Task: estimate the PBE result for the (101) surface plane of CoNiSi4 (P4/mmm, #123) (9.3 Å film).
Answer: work function φ 5.01 eV